Simulation summary

According to GGA-PBEsol, the band of the bend of OH bonded to Si (mixed with the Si-O stretch of OH bonded to Si; 2 modes per cell) at the reacting site after the step O-MoCl4* + H2O → O-MoCl3(OH)* + HCl (earlier: MoCl5 binds at O-H and loses Cl as HCl) on SiO2(101) (α-cristobalite, 4.9 single silanols/nm²) (A_cell = 1.6 nm²) (remark: not checked against measurements; the product may have lower forms) has an infrared intensity (per cell, field normal to the surface) of 140 km/mol.